Simulation summary

compound; system; method; remark; insertion energy (from the gas phase, negative when bound) [eV]
glassy TiO2; one H2 molecule, at one cell's lowest site, centred 2.45 Å from the nearest atom of the undisturbed glass, closest contact H to O 2.14 Å; r²SCAN on r²SCAN+rVV10 geometries; "not checked against measurements; a learned potential made the glass"; 0.24
SiCO glass without hydrogen (carbon content 9 at.%, represented by Si42C10O64); one HCl molecule, at one cell's lowest site, centred 3.26 Å from the nearest atom of the undisturbed glass, closest contact H to O 2.03 Å; rev-vdW-DF2 on r²SCAN+rVV10 geometries; "not checked against measurements; the glass is a bond-switching model; for the intact gas, which may also react with the glass"; -0.48